Simulation summary

- BaNa2Rb2Sb2 in R-3m, No. 166: r2SCAN+rVV10 energy of formation -0.75 eV per atom
- RbPbCO3Cl in P-6m2, No. 187: DFT-r2SCAN energy of formation -1.67 eV per atom
- Ga2Zn2Te3Cl4 in P1, No. 1: r2SCAN+rVV10 energy of formation -0.93 eV per atom
- YCa2NaO4 in Pmmm, No. 47: r2SCAN+rVV10 energy of formation -3.18 eV per atom
- Ga2CaSiO6 in P2_1/c, No. 14: DFT-r2SCAN energy of formation -2.67 eV per atom
- HfTl4Se4 in C2/m, No. 12: r2SCAN+rVV10 energy of formation -0.84 eV per atom
- SrSbSe2I in Pnma, No. 62: DFT-r2SCAN energy of formation -1.17 eV per atom
- NbO4Cl in P2_1/m, No. 11: r2SCAN+rVV10 energy of formation -1.58 eV per atom
- CaBO3H in P2_1, No. 4: DFT-r2SCAN energy of formation -2.57 eV per atom
- YLi2S2 in P-3m1, No. 164: r2SCAN+rVV10 energy of formation -1.75 eV per atom
- BeLi2Si2 in I4_1/amd, No. 141: DFT-r2SCAN energy of formation -0.17 eV per atom
- Suzuki-type Li6MgBr8 in Fm-3m: DFT-r2SCAN energy of formation -1.73 eV per atom
- Tl3BH4Cl2 in Amm2, No. 38: vdW-DF-cx energy of formation -0.43 eV per atom
- Li2ThC3N6 in P6_322, No. 182: DFT-r2SCAN energy of formation -0.74 eV per atom
- ordered PbZr0.5Ti0.5O3 in P4mm, No. 99: DFT-HSE06 energy of formation -2.43 eV per atom
- MoNbCsO6 in P4_1, No. 76: DFT-r2SCAN energy of formation -2.54 eV per atom
- NF8Br in P2_1/m, No. 11: r2SCAN+D4 energy of formation -0.82 eV per atom
- Sn4RaCs in F-43m, No. 216: DFT-r2SCAN energy of formation -0.32 eV per atom
- AgCaBr3 in R-3c, No. 167: r2SCAN+rVV10 energy of formation -1.51 eV per atom
- BiAuSr in P6_3mc, No. 186: DFT-r2SCAN energy of formation -0.85 eV per atom
- NaScGeO4 in Pnma: DFT-r2SCAN energy of formation -2.56 eV per atom
- Cs2NbOCl5 in I4mm: r2SCAN+rVV10 energy of formation -2.21 eV per atom
- CrAuGeS4 in P2/m, No. 10: DFT-r2SCAN energy of formation -0.53 eV per atom
- LiNbTe2 in P21/m: DFT-r2SCAN energy of formation -0.77 eV per atom